ZrTa5 [Cmmm]; DFT (r2SCAN); shortest Ta–Ta distance 2.82 Å; closest Zr–Ta contact distance 2.90 Å
monoclinic Sr2PtZn2 [C2/m]; DFT (r2SCAN); second-order elastic constant C46 0.5 GPa